## (010) CdSiN2 surface (space group Pna2_1), 16.7 Å thick film
DFT-LDA results
remark: doubtful: it includes the strain energy of another functional's geometry
surface energy σ: 2.1 J m-2

## BaMgAuAg (space group R3m), (11-20) surface, 9.5 Å film
PET-MAD-S 1.6 (machine-learned potential) results
surface energy σ: 0.7 J m-2

## (001) Ga2CoTi surface (space group Cmcm), 9.2 Å thick film
DFT-LDA results
remark: doubtful: it includes the strain energy of another functional's geometry
surface energy σ: 2.2 J m-2

## W2MoSiC4 (space group P3m1), (11-20) surface, 4.7 Å film
r2SCAN meta-GGA results
surface energy σ: 1.9 J m-2